Q: What does PET-OMat-S (machine-learned potential) give for SnAl₃Ru₄ (space group Pmmm, #47) (remark: without LO-TO splitting)?
A: The top zone-centre optical mode is 335 cm^-1.

Task: estimate the PBEsol result for ordered Si₀.₅Ge₁.₅N₂O (space group P1, #1).
Answer: E_form -0.87 eV per atom

Task: estimate the PET-MAD-S 1.6 (machine-learned potential) result for ThSrBr₆ (space group R-3, #148).
Answer: modulus of rigidity (Hill average) 8.22 GPa, E_Hill 19.96 GPa, stiffness matrix element C11 19.89 GPa, stiffness matrix element C12 4.54 GPa, stiffness matrix element C13 8.27 GPa and stiffness matrix element C33 24.84 GPa

Task: estimate the PBEsol result for W₂S₃O₃ (space group C2/m, #12).
Answer: volume 20.5 Å^3/atom